Crystal; Space group; Method; Result; expt.
Sn5Ge4Pb; R3m; SevenNet-l3i5 (machine-learned potential); elastic stiffness c44 7.85 GPa; -
scandium aluminate; R3m; MACE-MPA-0 (machine-learned potential); "elastic stiffness c44 121.8 GPa; Hill-averaged Poisson ratio 0.285; longitudinal wave speed c_L in a polycrystal 9.250 km/s; v_t (polycrystal) 5.071 km/s; θ_D from elastic constants 766.0 K"; "ScAlO3 (Pnma): transverse speed of sound = 4.86 km/s (polycrystal, bulk density 4.15 g/cm3); ScAlO3 (perovskite, Pnma): longitudinal speed of sound = 10.08 km/s (isotropic aggregate)"
AlTaCSi; R3m; MACE-MPA-0 (machine-learned potential); "elastic stiffness c44 11.24 GPa; Hill-averaged Poisson ratio 0.399"; -
Hg6Zn2SeSTe6; R3m; Stillinger-Weber (force field); "elastic stiffness c44 15.24 GPa; Hill-averaged Poisson ratio 0.347; longitudinal wave speed c_L in a polycrystal 3.052 km/s; v_t (polycrystal) 1.479 km/s; θ_D from elastic constants 158.6 K"; -